Simulation summary

At the r2SCAN level, Gd2RuPd [P4/mmm, No. 123] shows a theoretical density of 10.35 g/cm^3, a formation energy with respect to competing phases of -21 meV/atom, a cohesive energy of 5.19 eV atom⁻¹ and a N(EF) of 0.30 per eV per atom. According to r2SCAN, Zr2Ir6B [Fm-3m, No. 225] has a theoretical density of 17.01 g/cm^3, a formation energy with respect to competing phases of -131 meV/atom, a cohesive energy of 7.59 eV atom⁻¹ and a N(EF) of 0.36 per eV per atom. According to r²SCAN+rVV10, Cu2ZrBr6 [C2, No. 5] has a theoretical density of 4.86 g/cm^3, a formation energy with respect to competing phases of 24 meV/atom and a cohesive energy of 3.58 eV atom⁻¹. At the r2SCAN level, PbAlF7 [Imma, No. 74] shows a theoretical density of 4.47 g/cm^3, a formation energy with respect to competing phases of 41 meV/atom and a cohesive energy of 4.22 eV atom⁻¹. At the r2SCAN level, RhB3S3 [Cm] shows a theoretical density of 4.52 g/cm^3, a formation energy with respect to competing phases of 145 meV/atom and a cohesive energy of 5.04 eV atom⁻¹. At the r2SCAN level, Ti2CuN [P6_3/mmc, No. 194] shows a theoretical density of 5.81 g/cm^3, a formation energy with respect to competing phases of 111 meV/atom, a cohesive energy of 5.50 eV atom⁻¹ and a N(EF) of 0.42 per eV per atom. At the rev-vdW-DF2 level, ZnWO4 [I-4, No. 82] shows a theoretical density of 3.57 g/cm^3 and a formation energy with respect to competing phases of 112 meV/atom. In experiments on ZnWO4 (P2/c), the density is 7.87 g/cm³. According to PBE, cubic antiperovskite Ca3SnO has a theoretical density of 3.72 g/cm^3, a formation energy with respect to competing phases of -53 meV/atom, a cohesive energy of 4.03 eV atom⁻¹ and a N(EF) of 0.01 per eV per atom.